Calculated properties

## otherwise hydrogen-saturated 2×1 silicon (001) surface, band of the rock of CH3 bonded to Si (mixed with the wag of SiH2 bonded to C and Ge; the higher in wavenumber of 2 such; 2 modes per cell) at the reacting site after the step SiH3CH3(g) → SiH2CH3* + H* (at the two atoms of one dimer (bare Ge and bare Ge)), cell covering 2.4 square nanometres
GGA-PBEsol results
remark: not checked against measurements; the product may have lower forms
infrared intensity I⊥ (per cell, field perpendicular to the surface plane): 100 km/mol

## α-cristobalite SiO2(101) at a coverage of 4.9 NH2 nm⁻², band of the C-C stretch of CH3 bonded to C (mixed with the N-C stretch of CH3 bonded to N; 2 modes per cell) at the reacting site after the step N-H* + Hf(NEtMe)4 → N-Hf(NEtMe)3* + HNEtMe, cell covering 1.6 square nanometres
GGA-PBEsol results
remark: not checked against measurements; one of several forms of this termination; the product may have lower forms; rough, from few k-points
IR intensity per cell summed over both in-plane directions: 130 km/mol

## β-Si3N4(0001) with NH2 and NH coverages of 6.0 and 6.0 nm⁻², band of the torsion of CH3 bonded to N (mixed with the rock of CH3 bonded to N; the higher in wavenumber of 2 such; 2 modes per cell) at the reacting site after the step N-H* + HfCp(NMe2)3 → N-Hf(C5H5)(NMe2)2* + HNMe2, cell covering 1.5 square nanometres
rev-vdW-DF2 results
remark: not checked against measurements; the product may have lower forms; less sure, as it couples to atoms that were held
infrared intensity I⊥ (per cell, field perpendicular to the surface plane): 8.8 km/mol

## dimerized Ge(100)-(2×1) slab with one Ge–SH and one Ge–H bond per dimer (all Ge–SH on the same side of the row), band of the bend of SH bonded to Ge (4 modes per cell), cell covering 1.3 square nanometres
r²SCAN+rVV10 results
remark: not checked against measurements; this method's intensities are noisy on Si and Ge, and weak ones by twofold or more
infrared intensity I⊥ (per cell, field perpendicular to the surface plane): 2.6 km/mol

## hydroxylated monoclinic HfO2(-111), with 2.3 terminal OH and 2.3 bridging OH per nm², band of the Si-O stretch of O bonded to two Hf and Si (mixed with the skeletal bend at Si bonded to three C and O; one mode per cell) at the reacting site after the step O-H* + SiMe3(NMe2) → O-SiMe3* + HNMe2, 1.3 nm² cell
GGA-PBEsol results
remark: not checked against measurements; the product may have lower forms
infrared intensity I⊥ (per cell, field perpendicular to the surface plane): 200 km/mol